DFT results

[DFT-r2SCAN] Na5H13C4P2O16 in C2/c: shear modulus μ = 16 GPa, Young's modulus = 43 GPa
[r2SCAN+rVV10] LiPbI3 in P21/m: shear modulus μ = 5 GPa, Young's modulus = 14 GPa
[DFT-r2SCAN] LaAu2Al2 in P4/nmm: shear modulus μ = 42 GPa, Young's modulus = 111 GPa
[DFT-r2SCAN] CoO2 in I4/m: shear modulus μ = 53 GPa, Young's modulus = 144 GPa